We ran r2SCAN on VGe$_3$O$_8$ in No. 71 and found that its density is 5.798 g/cm^3, its mean nearest-neighbor separation is 1.890 Å, its a is 5.824 Å, its unit-cell edge length b is 6.231 Å, its c lattice constant is 6.264 Å and its mean interatomic distance between germanium and its 6 nearest neighbouring atoms is 1.895 Å.
We ran r2SCAN on Zr$_8$N$_8$TeSe$_3$ in No. 44 and found that its density is 6.380 g/cm^3, its mean nearest-neighbor separation is 2.315 Å, its a is 3.670 Å, its unit-cell edge length b is 26.92 Å, its c lattice constant is 6.357 Å and its mean interatomic distance between selenium and its 12 nearest neighbouring atoms is 3.099 Å.
We ran r2SCAN on Zr$_3$TaW$_8$ in No. 156 and found that its density is 14.62 g/cm^3, its mean nearest-neighbor separation is 2.805 Å, its a is 5.388 Å, its c lattice constant is 8.702 Å, its mean interatomic distance between tantalum and its 16 nearest neighbouring atoms is 3.170 Å and its mean interatomic distance between zirconium and its 16 nearest neighbouring atoms is 3.184 Å.
When TaNb$_3$Ni$_2$Si$_4$ in No. 8 is calculated with r2SCAN, the density is 8.131 g/cm^3, the mean nearest-neighbor separation is 2.412 Å, the a is 8.527 Å, the unit-cell edge length b is 5.032 Å, the c lattice constant is 7.251 Å and the β (conventional cell) is 115.2 °.
When HfZrIr$_2$W$_2$ in No. 44 is calculated with r2SCAN, the density is 16.21 g/cm^3, the mean nearest-neighbor separation is 2.746 Å, the a is 5.115 Å, the unit-cell edge length b is 5.451 Å, the c lattice constant is 7.506 Å and the mean interatomic distance between tungsten and its 6 nearest neighbouring atoms is 2.618 Å.
We ran r2SCAN on Cd2HgTe3 in Cmc21 and found that its density is 6.321 g/cm^3, its mean nearest-neighbor separation is 2.840 Å, its a is 13.90 Å, its unit-cell edge length b is 8.027 Å, its c lattice constant is 7.610 Å and its mean interatomic distance between cadmium and its 4 nearest neighbouring atoms is 2.840 Å.
When Sn$_6$Si$_3$Ge in No. 8 is calculated with r2SCAN, the density is 5.031 g/cm^3, the mean nearest-neighbor separation is 2.572 Å, the a is 22.63 Å, the unit-cell edge length b is 4.322 Å, the c lattice constant is 6.088 Å and the β (conventional cell) is 105.5 °.
When Sc$_4$N$_2$O$_3$ in No. 12 is calculated with HSE06, the density is 3.793 g/cm^3, the mean nearest-neighbor separation is 2.075 Å, the a is 10.40 Å, the unit-cell edge length b is 3.157 Å, the c lattice constant is 8.058 Å and the β (conventional cell) is 122.1 °.
When BaMgGe in No. 62 is calculated with r2SCAN, the density is 4.564 g/cm^3, the mean nearest-neighbor separation is 3.031 Å, the a is 8.222 Å, the unit-cell edge length b is 4.780 Å and the mean interatomic distance between germanium and its 4 nearest neighbouring atoms is 2.926 Å. In the lab, BaMgGe (anti-PbFCl type, P4/nmm) shows a density of 4.54 g/cm³ (directly measured density).
When AlIn5Ga2Te2Se6 in Pm is calculated with rev-vdW-DF2, the density is 5.191 g/cm^3, the mean nearest-neighbor separation is 2.627 Å, the a is 6.977 Å, the unit-cell edge length b is 4.022 Å, the c lattice constant is 16.92 Å and the β (conventional cell) is 97.94 °.
When Ba3SrPd2Au in R3m is calculated with r2SCAN, the density is 6.519 g/cm^3, the mean nearest-neighbor separation is 3.283 Å, the a is 5.478 Å, the c lattice constant is 26.74 Å, the mean interatomic distance between strontium and its 5 nearest neighbouring atoms is 3.296 Å and the mean interatomic distance between barium and its 5 nearest neighbouring atoms is 3.355 Å.
When IrRh2Co5 in I4/mmm is calculated with r2SCAN, the density is 11.56 g/cm^3, the mean nearest-neighbor separation is 2.584 Å, the a is 5.274 Å, the c lattice constant is 7.155 Å and the mean interatomic distance between cobalt and its 12 nearest neighbouring atoms is 2.602 Å.
We ran r2SCAN on Lu2Cr2CSi2 in Fmmm and found that its density is 8.149 g/cm^3, its mean nearest-neighbor separation is 2.228 Å and its average Lu nearest-neighbor distance is 2.349 Å.
We ran PBEsol on Zn$_2$Hg$_2$S$_3$Se in No. 6 and found that its density is 6.454 g/cm^3, its mean nearest-neighbor separation is 2.390 Å, its a is 5.671 Å, its unit-cell edge length b is 3.973 Å, its c lattice constant is 8.076 Å and its β (conventional cell) is 90.10 °.
When Sr$_4$CuPd$_3$ in No. 6 is calculated with PBEsol, the density is 4.793 g/cm^3, the mean nearest-neighbor separation is 2.810 Å, the a is 7.642 Å, the unit-cell edge length b is 4.388 Å, the c lattice constant is 7.993 Å and the β (conventional cell) is 108.6 °.
We ran PBEsol on Mn$_2$Fe$_2$Ni$_3$ in No. 44 (remark: doubtful) and found that its density is 9.128 g/cm^3, its mean nearest-neighbor separation is 2.396 Å, its a is 2.432 Å, its unit-cell edge length b is 3.485 Å, its c lattice constant is 17.07 Å and its mean interatomic distance between nickel and its 11 nearest neighbouring atoms is 2.454 Å.